First-principles data

crystal & symmetry & case & theory & remark & energy difference ΔE with respect to the wurtzite phase [meV atom⁻¹] \\
\hline
GaN & P6$_3$/mmc, No. 194 & started as P63/mmc & PBE & - & 234.4 \\
3C-AlN & - & - & PBEsol+D3(BJ) & doubtful: it includes the strain energy of another functional's geometry & 22.61 \\